MnHg3Se4 [P-43m], ferromagnetic order | LDA | density of states N(E) averaged over approximately E_F ± 0.4 eV 0.142 states/eV per atom | spin polarisation of the electronic states near the Fermi level 6.40 % | largest single-site spin moment (m_max) 3.868 μB
UVC2 [Pnma] | rMS-RPBEl | density of states N(E) averaged over approximately E_F ± 0.4 eV 0.975 states/eV per atom
Fe5CoPt6 [Immm] | r2SCAN | density of states N(E) averaged over approximately E_F ± 0.4 eV 0.559 states/eV per atom | spin polarisation of the electronic states near the Fermi level -48.62 % | largest single-site spin moment (m_max) 3.370 μB
In3Ga3PSb5 [Pmm2] | N12-SX | density of states N(E) averaged over approximately E_F ± 0.4 eV 0.339 states/eV per atom
Sc4TeS2 [Cmcm] | r2SCAN | density of states N(E) averaged over approximately E_F ± 0.4 eV 0.572 states/eV per atom
SiSbTe3 [Cm] | r2SCAN+rVV10 | density of states N(E) averaged over approximately E_F ± 0.4 eV 0.399 states/eV per atom | E_rel (reference: Cm ordering, 33% unlike pairs) -0.001 meV atom⁻¹
HfNi6Al [Amm2], in the HfPd6Al lattice | PBEsol | density of states N(E) averaged over approximately E_F ± 0.4 eV 1.235 states/eV per atom | spin polarisation of the electronic states near the Fermi level -11.35 % | largest single-site spin moment (m_max) 0.137 μB
C6Cl2Sb2S4 [P21/c] | r2SCAN+D3(BJ) | density of states N(E) averaged over approximately E_F ± 0.4 eV 0.069 states/eV per atom
TaNbMn [Imma], magnetic moments reversed on every other (100) plane | PBEsol | density of states N(E) averaged over approximately E_F ± 0.4 eV 1.079 states/eV per atom | largest single-site spin moment (m_max) 0.000 μB | total energy relative to the ferromagnetically initialized calculation 7.14 meV per Mn atom
Ag2CuSbSe4 [Pmm2] | HSE06 | density of states N(E) averaged over approximately E_F ± 0.4 eV 0.397 states/eV per atom
BaFe4InO7 [F-43m] | r2SCAN (remark: not the ground state) | density of states N(E) averaged over approximately E_F ± 0.4 eV 0.520 states/eV per atom | spin polarisation of the electronic states near the Fermi level -99.56 % | largest single-site spin moment (m_max) 3.728 μB
VSn3Se8 [P-3m1], (0001) biaxial strain, ε = -0.75% | r2SCAN+D3(BJ) | density of states N(E) averaged over approximately E_F ± 0.4 eV 0.283 states/eV per atom | spin polarisation of the electronic states near the Fermi level 68.77 % | largest single-site spin moment (m_max) 1.615 μB
Nb3Se4 [P63/m] | vdW-DF-cx | density of states N(E) averaged over approximately E_F ± 0.4 eV 0.438 states/eV per atom
TiRu5CoAl5 [I-4m2] | r2SCAN | density of states N(E) averaged over approximately E_F ± 0.4 eV 0.632 states/eV per atom
NbW2MoS8 [P3m1], +1.2% uniaxial strain along [1-100] | rev-vdW-DF2 | density of states N(E) averaged over approximately E_F ± 0.4 eV 0.201 states/eV per atom
Pb3MgHg2Te6 [Cmmm], external pressure of 2 GPa | PBEsol | density of states N(E) averaged over approximately E_F ± 0.4 eV 0.287 states/eV per atom
Sc3SnO2 [P63/mmc], strained +1.5% in shear between [0001] and [1-100] | PBEsol | density of states N(E) averaged over approximately E_F ± 0.4 eV 0.489 states/eV per atom | strain energy per atom 0.857 meV atom⁻¹ | shear stress σ_s 1.295 GPa
PbSi7C3Ge5 [R3m], external pressure of 4 GPa | r2SCAN+SOC | density of states N(E) averaged over approximately E_F ± 0.4 eV 0.094 states/eV per atom
GeTe5 [Cmcm] | PBEsol (remark: doubtful) | density of states N(E) averaged over approximately E_F ± 0.4 eV 0.477 states/eV per atom
HfTiIr4Zn2 [I4mm] | r2SCAN | density of states N(E) averaged over approximately E_F ± 0.4 eV 0.311 states/eV per atom | E_rel (reference: P4/mmm ordering, 100% unlike pairs) 61.25 meV atom⁻¹
FeAu2In [Pmmm], +3% [100] uniaxial strain, lateral dimensions fixed | BEEF-vdW | density of states N(E) averaged over approximately E_F ± 0.4 eV 0.630 states/eV per atom | largest single-site spin moment (m_max) 2.647 μB
Ti3WAlCo [Amm2] | MS-PBEl | density of states N(E) averaged over approximately E_F ± 0.4 eV 0.732 states/eV per atom | spin polarisation of the electronic states near the Fermi level 17.11 % | largest single-site spin moment (m_max) 1.506 μB
Ti4S5Se2Te [P3m1] | r2SCAN+D3(BJ) | density of states N(E) averaged over approximately E_F ± 0.4 eV 0.486 states/eV per atom
Pb2HfNbO6 [P4/mmm], P4/mmm ordered phase, 33% dissimilar pairs | r2SCAN+SOC | density of states N(E) averaged over approximately E_F ± 0.4 eV 0.400 states/eV per atom